compound & system & functional & remark & activation barrier (from the adsorbed state) [eV] & transition-state energy (relative to the separated reactants) [eV] & overall barrier (largest rise from any state to a later one, desorption included) [eV] \\
\hline
α-cristobalite SiO$_2$(101) slab with 4.9 single Si–OH groups per square nanometer of surface & reaction Zr-O-H* + InMe3 → Zr-O-InMe2* + CH4 (next cycle's ligand exchange; following O-H* + ZrCl4 → O-ZrCl3* + HCl and then O-ZrCl3* + H2O → O-ZrCl2(OH)* + HCl and then O-ZrCl2(OH)* + H2O → O-ZrCl(OH)2* + HCl and then O-ZrCl(OH)2* + H2O → O-Zr(OH)3* + HCl; the grafted Zr is bonded to one O and one OH of the surface), 1.63 nm² cell & rev-vdW-DF2//r2SCAN+rVV10 & r2SCAN+rVV10 missed its lab check on barriers & 0.47 & -0.27 & 0.47 \\